DFT results

Task: estimate the RPBE on r2SCAN geometries result for the recoil ejection of H from the surface of Si(100)-(2×1), with one OH and one H on each dimer, and every OH on the same side of the row (kick along the outward normal to the H atom, which has 1 H-O bond to the surface and is outermost, 1.18 nm² cell at 0 K) (remark: the same calculation in r2SCAN missed its lab check on differences between elements' cohesive energies).
Answer: energy to remove a neutral H atom to infinity without relaxation 4.21 eV